Simulation summary

DFT-PBEsol run on rhombohedral Ga₃AsTe₃ in No. 160, at 3 GPa finished: volumetric change = -9.520 %
DFT-r2SCAN run on MgIrZn2O6 in R3, at 5 GPa finished: volumetric change = -2.700 %
DFT-PBEsol run on Eu2Rh2Al8SiGe3 in I4mm, at 8 GPa finished: volumetric change = -6.937 %
r2SCAN+D3(BJ) run on rhombohedral SbGaSe₂Te in No. 160, at 8 GPa finished: volumetric change = -12.85 %
DFT-HSE06 run on trigonal Cs₂NiTeO₆ in No. 164, at 12 GPa finished: volumetric change = -20.27 %
DFT-r2SCAN run on trigonal TiCuAgF₈ in No. 156, at 8 GPa finished: volumetric change = -6.923 %
HSE06+D3 run on hexagonal Xe in No. 194, at 6 GPa finished: volumetric change = -45.23 %
DFT-r2SCAN run on tetragonal CaRuC in No. 129, at 3 GPa finished: volumetric change = -5.083 %
DFT-r2SCAN run on ilmenite CdTiO₃ in No. 148, at 2 GPa finished: volumetric change = -1.144 %
DFT-r2SCAN run on trigonal In₃NAs₂ in No. 156, at 3 GPa finished: volumetric change = -3.929 %
DFT-r2SCAN run on Sn6Si3C in I-4m2, at 2 GPa finished: volumetric change = -2.918 %
DFT-r2SCAN run on Ba3Nb2TiO9 in P-3m1, at 5 GPa finished: volumetric change = -2.589 %
DFT-r2SCAN run on D019 Ni₃In, at 8 GPa finished: volumetric change = -4.176 %
DFT-r2SCAN run on trigonal La₃TiAl₂O₉ in No. 164, at 3 GPa finished: volumetric change = -1.356 %
DFT-PBEsol run on tetragonal Mn₃Pd₄In in No. 139, at 2 GPa (remark: not the ground state) finished: volumetric change = -1.329 %
DFT-r2SCAN run on rhombohedral PdCu in No. 166, at 9 GPa finished: volumetric change = -4.502 %
DFT-r2SCAN run on rhombohedral CsLuCl₂Br₂ in No. 160, at 0.5 GPa finished: volumetric change = -1.903 %
DFT-r2SCAN run on trigonal NbSi₂C₃ in No. 156, at 9 GPa finished: volumetric change = -3.918 %
DFT-HSE06 run on trigonal Cd₃ZnS₃Te in No. 156, at 4 GPa finished: volumetric change = -6.343 %
DFT-r2SCAN run on In2PSb in P-4m2, at 4.5 GPa finished: volumetric change = -6.269 %
DFT-r2SCAN run on tetragonal TaCo₅Al₄ in No. 123, at 6 GPa finished: volumetric change = -2.679 %
DFT-PBEsol run on trigonal SrFe₂Se₆ in No. 162, at 0.5 GPa finished: volumetric change = -0.915 %
DFT-r2SCAN run on hexagonal ScTaPt₄Ga₂ in No. 187, at 6 GPa finished: volumetric change = -2.843 %
DFT-r2SCAN run on YV2Ru3 in P4/mmm, at 3 GPa finished: volumetric change = -1.522 %
DFT-r2SCAN run on rhombohedral TiMnO₃ in No. 161, at 2.5 GPa finished: volumetric change = -1.346 %
DFT-HSE06 run on trigonal In₂AlPAs₂ in No. 156, at 1.5 GPa finished: volumetric change = -2.139 %
DFT-PBEsol run on NiZrGeAs in P4/nmm, at 8 GPa finished: volumetric change = -4.907 %
DFT-r2SCAN run on hexagonal Sn₄C₂TeSe in No. 187, at 3 GPa finished: volumetric change = -3.293 %
DFT-r2SCAN run on rhombohedral Pb₇STe₆ in No. 166, at 2 GPa finished: volumetric change = -4.072 %
DFT-r2SCAN run on SrAu5Zn in I-4m2, at 10 GPa finished: volumetric change = -7.492 %
DFT-r2SCAN run on tetragonal TaIr₃Al₂ in No. 123, at 5 GPa finished: volumetric change = -1.775 %
DFT-r2SCAN run on tetragonal Mg₃Ag₂P₂S in No. 123, at 16 GPa finished: volumetric change = -13.38 %